DFT-PBEsol run on Ni2Ge (space group P63/mmc), at p = 4.5 GPa finished: N(E) within ~0.2 eV of EF = 0.593 states/eV per atom
DFT-PBE run on Mo2WZrN4 (space group P2/m) finished: N(E) within ~0.2 eV of EF = 0.448 states/eV per atom
r2SCAN+SOC run on CrSi2-type Sn2Hf, biaxially strained by +1.2% in the (0001) plane finished: N(E) within ~0.2 eV of EF = 0.398 states/eV per atom, average in-plane normal stress (+ tensile, − compressive) = 2.569 GPa
DFT-PBEsol run on Nb2W (space group Fmmm), lattice parameters set to WMo2 values finished: N(E) within ~0.2 eV of EF = 0.752 states/eV per atom, avg. Fermi velocity vF = 6.687 10⁵ m/s